First-principles data

| formula | symmetry | measured | method | remark | enthalpy of formation [eV atom⁻¹] |
|---|---|---|---|---|---|
| trigonal HfTi2Zn3 | P-3m1 | - | HSE | doubtful: it includes the strain energy of another functional's geometry | -0.16 |
| BaCaCu4Si4 | Cmmm | - | SCAN | doubtful: it includes the strain energy of another functional's geometry | -0.31 |
| monoclinic BaSnHgO2Cl2 | Cm | - | DFT-LDA | doubtful: it includes the strain energy of another functional's geometry | -1.77 |
| cubic NaKHgTe | F-43m | - | MS-B86bl | - | -0.71 |
| orthorhombic Sr3SnO4 | Amm2 | - | DFT-LDA | - | -2.90 |
| tetragonal YTaSbO | P4/nmm | - | HSE | - | -1.76 |
| rhombohedral TaNiSi4 | R-3m | - | PET-OMat-S (machine-learned potential) | - | -0.21 |
| tetragonal Ru2CoAl3 | P4/mmm | - | MS0 | - | -0.73 |
| orthorhombic CrAu5 | Pmmm | - | HSE | - | -0.09 |
| tetragonal MoCu4 | I4/m | - | vdW-DF2 | - | 0.30 |
| Ag3HF2 | P-3m1 | - | DFT-LDA | - | -0.65 |
| monoclinic CsLi2Cl2I | P2_1/m | - | r²SCAN | - | -1.96 |
| cubic lithium bismuthide | - | formation enthalpy -230 kJ/mol, or -0.596 eV/atom | PET-MAD-S 1.6 (machine-learned potential) | - | -0.64 |
| monoclinic Al2P2SeS5 | Cm | - | rVV10 | - | -0.57 |
| Heusler ZrNi2Ga | Fm-3m | - | r²SCAN | - | -0.54 |
| HfMnGe | P-62m | - | PET-OMat-S (machine-learned potential) | - | -0.55 |
| monoclinic Hf3TiRu2Pt2Sb4 | C2 | - | HSE | - | -1.03 |
| hexagonal MoVB4 | P6/mmm | - | r2SCAN+SOC | - | -0.52 |
| cubic La3ScO | Pm-3m | - | HSE | doubtful: it includes the strain energy of another functional's geometry | -1.19 |
| hexagonal Cd2ZnS3 | P6_3mc | - | vdW-DF-cx | doubtful: it includes the strain energy of another functional's geometry | -0.75 |
| tetragonal Fr2NbSeCl5 | I4mm | - | r2SCAN+D3(BJ)-ATM | - | -1.85 |
| Zr2AuCu | P4/mmm | - | AM05 | - | -0.30 |
| monoclinic Pb2SiGe3 | Cm | - | DFT-LDA | - | 0.18 |
| tetragonal PtAgCu6 | P4/mmm | - | MACE-MPA-0 (machine-learned potential) | - | -0.03 |